We ran r2SCAN+U+rVV10 on NaW(O₂)F₅(100) surface (No. 42) and found that its specific surface energy is 0.15 J/m².

We ran r2SCAN on AgAlSi₂As₄(121) surface (No. 82) and found that its specific surface energy is 0.72 J/m².